First-principles data

amorphous Ga-Zn-O with Ga:Zn = 1:2, O atom (bonded to 1 Ga and 2 Zn; to 1 Ga and 3 Zn without the defect; 2.85 Å from the defect) at an O vacancy (charge +2; the missing O was bonded to 1 Ga and 2 Zn; nearest metals Zn at 2.5 Å, Zn at 2.5 Å, Ga at 2.9 Å, Ga at 3.1 Å and Ga at 3.4 Å) by r²SCAN (remark: such values missed their lab check; a learned potential made the glass; includes a lasting rearrangement of the glass) -> ¹⁷O quadrupolar coupling constant C_Q 6.02 MHz, quadrupolar asymmetry 0.33
amorphous InGaZnO4 (cooled at 270 K/ps), O atom (neighbours Ga at 1.81 Å (which has 3 O), Zn at 2.00 Å (4 O), In at 2.07 Å (6 O); 2.91 Å from the defect) at interstitial H (charge -1; as H on metal; nearest metals Ga at 1.6 Å, Zn at 3.0 Å, In at 3.0 Å, Zn at 3.1 Å and Ga at 3.2 Å) by LAK on r2SCAN geometries (remark: such values missed their lab check; a learned potential made the glass; usually not the lowest form at this charge; includes a lasting rearrangement of the glass) -> ¹⁷O quadrupolar coupling constant C_Q 4.85 MHz, quadrupolar asymmetry 0.44
amorphous In-Ga-Zn oxide (In:Ga:Zn = 2:1:1), O atom (bonded to 3 In; 3.89 Å from the defect) at interstitial H (charge +1; as a hydroxyl; nearest metals Ga at 2.4 Å, In at 2.7 Å, In at 2.8 Å, Ga at 2.9 Å and Zn at 3.0 Å) by r²SCAN (remark: such values missed their lab check; a learned potential made the glass) -> ¹⁷O quadrupolar coupling constant C_Q 4.79 MHz, quadrupolar asymmetry 0.45
amorphous In-Ga-Zn oxide (In:Ga:Zn = 1:3:2), O atom (bonded to 2 In and 2 Ga; 3.56 Å from the defect) at interstitial H (charge +1; as a hydroxyl; nearest metals Ga at 2.5 Å, Zn at 2.7 Å, In at 2.8 Å, Ga at 3.4 Å and Ga at 3.4 Å) by HSE06 on r2SCAN geometries (remark: such values missed their lab check; a learned potential made the glass) -> ¹⁷O quadrupolar coupling constant C_Q -2.46 MHz
amorphous In-Zn-O with In:Zn = 1:2, O atom (bonded to 2 In and 2 Zn at 2.05 to 2.20 Å), defect-free, quenched sample 2 by LAK on r2SCAN geometries (remark: such values missed their lab check; a learned potential made the glass) -> ¹⁷O quadrupolar coupling constant C_Q 2.74 MHz
amorphous phase of In-Ga-Zn-O with 1:1:2 cation stoichiometry, O atom (bonded to 3 In and 1 Zn at 2.06 to 2.19 Å), defect-free, quenched sample 3 by HSE06 on r2SCAN geometries (remark: such values missed their lab check; a learned potential made the glass) -> ¹⁷O quadrupolar coupling constant C_Q 1.51 MHz
amorphous phase of In-Ga-Zn-O with 3:1:2 cation stoichiometry, O atom (bonded to 1 Ga and 3 Zn; 3.15 Å from the defect) at interstitial H (charge -1; as a hydroxyl; nearest metals Ga at 2.5 Å, In at 2.8 Å, Zn at 2.8 Å, Zn at 3.2 Å and Ga at 3.3 Å) by HSE06 on r2SCAN geometries (remark: such values missed their lab check; a learned potential made the glass; it may ionize in a larger cell; metals trap two of the electrons, and in HSE06 such forms are almost never as stable as charge +1) -> ¹⁷O quadrupolar coupling constant C_Q -1.25 MHz
amorphous In2O3, O atom (bonded to 4 In at 2.18 to 2.35 Å), defect-free, quenched sample 2 by r2SCAN with semicore states (remark: such values missed their lab check; a learned potential made the glass; the sign means little, as η is near 1) -> ¹⁷O quadrupolar coupling constant C_Q 2.71 MHz
amorphous In-Ga-O with In:Ga = 2:1, O atom (bonded to 3 In and 1 Ga; 3.60 Å from the defect) at interstitial H (charge -1; as a hydroxyl; nearest metals Ga at 2.4 Å, In at 2.5 Å, Ga at 2.6 Å, In at 2.6 Å and In at 2.7 Å) by r²SCAN (remark: such values missed their lab check; a learned potential made the glass; metals trap two of the electrons, and in HSE06 such forms are almost never as stable as charge +1) -> ¹⁷O quadrupolar coupling constant C_Q 1.60 MHz, quadrupolar asymmetry 0.46
amorphous phase of In-Ga-Zn-O with 1:2:1 cation stoichiometry, O atom (bonded to 3 In and 1 Ga at 1.89 to 2.47 Å), defect-free, quenched sample 4 by HSE06 on r2SCAN geometries (remark: such values missed their lab check; a learned potential made the glass; the sign means little, as η is near 1) -> ¹⁷O quadrupolar coupling constant C_Q 3.06 MHz
amorphous In-Ga-Zn oxide (In:Ga:Zn = 5:1:3), O atom (bonded to 4 In; to 3 In and 1 Zn without the defect; 3.95 Å from the defect) at interstitial H (charge +1; as a hydroxyl; nearest metals Zn at 2.4 Å, In at 2.7 Å, In at 2.9 Å, In at 2.9 Å and In at 2.9 Å) by r²SCAN (remark: such values missed their lab check; a learned potential made the glass; includes a lasting rearrangement of the glass) -> ¹⁷O quadrupolar coupling constant C_Q 2.30 MHz, quadrupolar asymmetry 0.48
amorphous phase of In-Ga-Zn-O with 2:3:1 cation stoichiometry, O atom (bonded to 1 In, 1 Ga and 1 Zn at 1.82 to 2.08 Å), defect-free, quenched sample 1 by r²SCAN (remark: such values missed their lab check; a learned potential made the glass) -> ¹⁷O quadrupolar coupling constant C_Q 4.93 MHz, quadrupolar asymmetry 0.28